Calculated properties

DFT-r2SCAN predicts that orthorhombic InVO4 ((100)-plane biaxial strain: +0.75%) has a lowest optical phonon at the zone centre (negative if imaginary) of 108.5 cm⁻¹, a mean electronic relative permittivity of 3.849 and a long-wavelength refractive index (mean over directions) of 1.962.
DFT-PBEsol gives tetragonal ordered AlP0.4As0.6 (space group I-4m2) (under biaxial strain of +2% in the (110) plane, other dimensions fixed) a lowest optical phonon at the zone centre (negative if imaginary) of 75.50 cm⁻¹, a mean electronic relative permittivity of 9.195 and a long-wavelength refractive index (mean over directions) of 3.032.